First-principles data

Task: estimate the PET-MAD-S 1.6 (machine-learned potential) result for the (110) surface of Ba4SrAu5 (space group P4/mmm) (8.3 Å film).
Answer: surface energy 0.54 J/m2

Task: estimate the r²SCAN result for the (100) surface of CaMg5Cu2 (space group Immm) (10.2 Å film).
Answer: surface energy 0.86 J/m2

Q: What does EAM (force field) give for the L12 zirconium trialuminide(111) surface (space group Pm-3m, #221) (film thickness 9.4 Å)?
A: The surface energy is 0.94 J/m2.

Task: estimate the MS0 result for the orthorhombic AlSiP3(100) surface (space group Pnma, #62) (film thickness 5.9 Å) (remark: doubtful: it includes the strain energy of another functional's geometry).
Answer: surface energy 0.55 J/m2

Task: estimate the r2SCAN+D3(BJ)-ATM result for the trigonal CaSnTeO6(11-20) surface (space group P312, #149) (film thickness 10.6 Å) (remark: doubtful: it includes the strain energy of another functional's geometry).
Answer: surface energy 1.60 J/m2

Q: What does AM05 give for the (10-10) surface of PdNiSn2 (space group P-3m1) (6.9 Å film) (remark: doubtful: it includes the strain energy of another functional's geometry)?
A: The surface energy is 1.19 J/m2.

Q: What does r2SCAN+SOC give for the rhombohedral Pd3AuBi2Sb6(0001) surface (space group R-3, #148) (film thickness 11.1 Å) (remark: doubtful: it includes the strain energy of another functional's geometry)?
A: The surface energy is 0.77 J/m2.

Task: estimate the r2SCAN+D3(BJ) result for the K2NiF4-type calcium orthosilicate(100) surface (film thickness 8.9 Å).
Answer: surface energy 1.63 J/m2